First-principles data

HSE06 with spin–orbit coupling predicts that hole transport in TlSbP₂S₆ (P2₁) has a Seebeck coefficient at 900 K (doping 1e+18 per cm³) of 746 μV/K, a Seebeck coefficient at 900 K (doping 1e+19 per cm³) of 548 μV/K, a Seebeck coefficient at 900 K (doping 1e+20 per cm³) of 349 μV/K and a Seebeck coefficient at 900 K (doping 1e+21 per cm³) of 146 μV/K.
HSE06 with spin–orbit coupling predicts that hole transport in ZnSiAsP (Cc) has a Seebeck coefficient at 900 K (doping 1e+18 per cm³) of 656 μV/K, a Seebeck coefficient at 900 K (doping 1e+19 per cm³) of 460 μV/K, a Seebeck coefficient at 900 K (doping 1e+20 per cm³) of 276 μV/K and a Seebeck coefficient at 900 K (doping 1e+21 per cm³) of 130 μV/K.
HSE06 with spin–orbit coupling gives electrons as charge carriers in half-Heusler YNiBi a Seebeck coefficient at 900 K (doping 1e+18 per cm³) of -20 μV/K, a Seebeck coefficient at 900 K (doping 1e+19 per cm³) of -46 μV/K, a Seebeck coefficient at 900 K (doping 1e+20 per cm³) of -206 μV/K and a Seebeck coefficient at 900 K (doping 1e+21 per cm³) of -123 μV/K.
HSE06 with spin–orbit coupling gives electrons in Ba2ZnUO6 (Fm-3m) (remark: The electrons are so heavy that they may hop rather than move in bands, which the calculation assumes) a Seebeck coefficient at 900 K (doping 1e+18 per cm³) of -822 μV/K, a Seebeck coefficient at 900 K (doping 1e+19 per cm³) of -629 μV/K, a Seebeck coefficient at 900 K (doping 1e+20 per cm³) of -430 μV/K and a Seebeck coefficient at 900 K (doping 1e+21 per cm³) of -227 μV/K.